## Al2B3GaN6 (No. 157), (10-10) surface plane, 4.3 Å slab
r2SCAN results
nearest-neighbor distance averaged over all atoms: 1.575 Å
film thickness (nucleus to nucleus): 3.139 Å
closest atom–atom distance: 1.423 Å

## HfZr3NbN5 (I4mm), (110) surface, 9.0 Å film
r2SCAN results
nearest-neighbor distance averaged over all atoms: 2.183 Å
film thickness (nucleus to nucleus): 7.260 Å
closest atom–atom distance: 2.097 Å

## AsGa2In2Sb3 (No. 156), (11-20) surface plane, 11.0 Å slab
r2SCAN results
nearest-neighbor distance averaged over all atoms: 2.639 Å
film thickness (nucleus to nucleus): 9.836 Å
closest atom–atom distance: 2.436 Å

## B4BaPt4 (No. 87), (001) surface plane, 7.0 Å slab
r2SCAN results
remark: doubtful: the cells may differ in a second way, such as a distortion that only some of them made, so their differences needn't come from the stated change
nearest-neighbor distance averaged over all atoms: 2.173 Å
film thickness (nucleus to nucleus): 5.935 Å
closest atom–atom distance: 1.997 Å

## Bi2GaZr6 (No. 189), (10-10) surface plane, 6.6 Å slab
r2SCAN results
nearest-neighbor distance averaged over all atoms: 2.828 Å
film thickness (nucleus to nucleus): 4.724 Å
closest atom–atom distance: 2.700 Å

## GaMg4Sn, (101)-oriented film, approx. thickness: 11 Å, orientation: {111} (parent cubic basis), substitution: Li for outermost Mg
PBEsol results
nearest-neighbor distance averaged over all atoms: 2.789 Å
vertical distance between the top and bottom atoms: 9.202 Å
nearest-neighbor distance between a substituted site and the rest of the film: 2.777 Å

## YRu2Ge2 (I4/mmm), (100) surface, 6.3 Å film
r2SCAN results
nearest-neighbor distance averaged over all atoms: 2.546 Å
film thickness (nucleus to nucleus): 4.385 Å
closest atom–atom distance: 2.364 Å

## AuInTe2 (No. 4), (100) surface plane, 6.8 Å slab
PBEsol results
nearest-neighbor distance averaged over all atoms: 2.662 Å
film thickness (nucleus to nucleus): 4.284 Å
closest atom–atom distance: 2.604 Å

## AsCaMg2Sb (No. 156), (11-20) surface plane, 9.0 Å slab
HSE06 results
nearest-neighbor distance averaged over all atoms: 2.741 Å
film thickness (nucleus to nucleus): 7.384 Å
closest atom–atom distance: 2.613 Å

## Ca2Pd6Sb (No. 12), (100) surface plane, 14.2 Å slab
r2SCAN results
nearest-neighbor distance averaged over all atoms: 2.674 Å
film thickness (nucleus to nucleus): 12.26 Å
closest atom–atom distance: 2.543 Å

## SrZn3 (No. 166), (11-20) surface plane, 4.3 Å slab
r2SCAN results
nearest-neighbor distance averaged over all atoms: 2.699 Å
film thickness (nucleus to nucleus): 2.230 Å
closest atom–atom distance: 2.546 Å

## Ni5In (Cmmm), (100) surface, 7.3 Å film
PBEsol results
nearest-neighbor distance averaged over all atoms: 2.423 Å
film thickness (nucleus to nucleus): 6.039 Å
closest atom–atom distance: 2.349 Å

## Sc6Sb3AsSe2 (C2/m), (010) surface, 11.8 Å film
r2SCAN results
nearest-neighbor distance averaged over all atoms: 2.737 Å
film thickness (nucleus to nucleus): 10.60 Å
closest atom–atom distance: 2.614 Å

## CaNbO3 (R3c), (11-20) surface, 8.3 Å film
r2SCAN results
nearest-neighbor distance averaged over all atoms: 2.022 Å
film thickness (nucleus to nucleus): 7.500 Å
closest atom–atom distance: 1.860 Å

## monoclinic Lu2O3, (100) surface plane, 11.2 Å slab
HSE06 results
nearest-neighbor distance averaged over all atoms: 2.176 Å
film thickness (nucleus to nucleus): 10.23 Å
closest atom–atom distance: 2.123 Å

## BiCuF2S (No. 63), (110) surface plane, 14.7 Å slab
HSE06 results
nearest-neighbor distance averaged over all atoms: 2.214 Å
film thickness (nucleus to nucleus): 13.85 Å
closest atom–atom distance: 2.162 Å

## BMn2 (No. 70), (010) surface plane, 7.1 Å slab
r2SCAN results
remark: doubtful: the cells may be in different spin or electronic states, so their differences needn't come from the stated change
nearest-neighbor distance averaged over all atoms: 2.060 Å
film thickness (nucleus to nucleus): 6.027 Å
closest atom–atom distance: 2.011 Å

## Au3Pd4Ti4 (No. 139), (101) surface plane, 9.9 Å slab
r2SCAN results
nearest-neighbor distance averaged over all atoms: 2.618 Å
film thickness (nucleus to nucleus): 9.076 Å
closest atom–atom distance: 2.502 Å

## AgAuSc, (100)-oriented film, approx. thickness 9 Å, Pd instead of the outermost Ag
PBEsol results
nearest-neighbor distance averaged over all atoms: 2.749 Å
vertical distance between the top and bottom atoms: 6.956 Å
nearest-neighbor distance between a substituted site and the rest of the film: 2.688 Å

## Cu2GaNi3 (No. 164), (11-20) surface plane, 7.9 Å slab
r2SCAN results
nearest-neighbor distance averaged over all atoms: 2.405 Å
film thickness (nucleus to nucleus): 6.256 Å
closest atom–atom distance: 2.393 Å

## Rb2NaLaF6 (I4/m), (100) surface, 6.3 Å film
PBEsol results
nearest-neighbor distance averaged over all atoms: 2.286 Å
film thickness (nucleus to nucleus): 6.062 Å
closest atom–atom distance: 2.130 Å

## AlCa4Zn (No. 123), (110) surface plane, 7.8 Å slab
r2SCAN results
nearest-neighbor distance averaged over all atoms: 3.149 Å
film thickness (nucleus to nucleus): 5.373 Å
closest atom–atom distance: 3.047 Å

## CY3 (No. 71), (010) surface plane, 9.9 Å slab
r2SCAN results
nearest-neighbor distance averaged over all atoms: 2.410 Å
film thickness (nucleus to nucleus): 7.493 Å
closest atom–atom distance: 2.305 Å

## RbC (Pnma), (010) surface, 9.4 Å film
PBEsol results
nearest-neighbor distance averaged over all atoms: 2.133 Å
film thickness (nucleus to nucleus): 7.983 Å
closest atom–atom distance: 1.265 Å

## HfZrGa2 (I-4m2), (100) surface, 9.6 Å film
r2SCAN results
nearest-neighbor distance averaged over all atoms: 2.632 Å
film thickness (nucleus to nucleus): 8.053 Å
closest atom–atom distance: 2.487 Å

## RbKBi2O4 (C2), (100) surface, 13.1 Å film
HSE06 results
nearest-neighbor distance averaged over all atoms: 2.219 Å
film thickness (nucleus to nucleus): 11.88 Å
closest atom–atom distance: 2.049 Å

## Fe5Mn2 (No. 2), (001) surface plane, 12.3 Å slab
r2SCAN results
nearest-neighbor distance averaged over all atoms: 2.471 Å
film thickness (nucleus to nucleus): 12.57 Å
closest atom–atom distance: 2.407 Å

## Sc2Se3 (No. 11), (010) surface plane, 9.5 Å slab
HSE06 results
nearest-neighbor distance averaged over all atoms: 2.560 Å
film thickness (nucleus to nucleus): 8.582 Å
closest atom–atom distance: 2.457 Å

## BiHfSbZr (No. 164), (11-20) surface plane, 4.1 Å slab
r2SCAN results
nearest-neighbor distance averaged over all atoms: 2.868 Å
film thickness (nucleus to nucleus): 3.186 Å
closest atom–atom distance: 2.844 Å

## AlCrF6 (No. 148), (11-20) surface plane, 12.4 Å slab
HSE06 results
nearest-neighbor distance averaged over all atoms: 1.787 Å
film thickness (nucleus to nucleus): 13.04 Å
closest atom–atom distance: 1.644 Å

## Cr2Rh3Zn (P4/mmm), (101) surface, 5.7 Å film
PBEsol results
nearest-neighbor distance averaged over all atoms: 2.494 Å
film thickness (nucleus to nucleus): 4.588 Å
closest atom–atom distance: 2.424 Å

## ordered Cs1.5Rb1.5Bi (No. 156), (11-20) surface plane, 16.1 Å slab
PBEsol results
nearest-neighbor distance averaged over all atoms: 3.773 Å
film thickness (nucleus to nucleus): 15.36 Å
closest atom–atom distance: 3.596 Å